Formula & Space group & Theory & Result \\
\hline
SrZrV$_{2}$O$_{8}$ & C2/m & DFT-r2SCAN & C46 -7.1 GPa \\
LaAg$_{2}$In & P6$_{3}$/mmc & DFT-r2SCAN & main component V$_{zz}$ of the EFG tensor at La 0.87 ×10²¹ V/m²; EFG asymmetry (La) 0.00; magnitude of e²qQ/h at the La site 4.35 MHz; highest ν$_{NQR}$(La) 0.932 MHz; main component V$_{zz}$ of the EFG tensor at Ag 2.17 ×10²¹ V/m²; EFG asymmetry (Ag) 0.00 \\